At the HSE06 ΔSCF on r2SCAN+rVV10 geometries level, a C atom (in C2H7GaN; bonded to 2 H, C and Ga) of the adsorbed product of the step O-GaEt2* + NH3 → O-GaEt(NH2)* + C2H6 (earlier: GaEt3 binds at O-H and loses Et as C2H6) on α-cristobalite SiO2 (101) with silanol number αOH = 4.9 nm⁻² (single silanols) (coverage 0.61 per nm²) (remark: not checked against measurements; the product may have lower forms) shows a C 1s BE shift from C bonded to 2 H, C and Ga in gaseous GaEt3 of 0.46 eV.

According to PBEsol ΔSCF on r2SCAN+rVV10 geometries, a C atom (bonded to O and Mo; one of 6 alike) of intact adsorbed Mo(CO)6 on hydroxylated monoclinic HfO2(-111), with 2.3 terminal OH, 2.3 bridging OH and 2.3 H2O per nm² (coverage 0.76 per nm²) (remark: not checked against measurements; less sure, as electrons probably drifted into a level that the hole pulls down) has a core-level C 1s binding-energy shift relative to C bonded to O and Mo in gaseous hexacarbonylmolybdenum of -0.53 eV.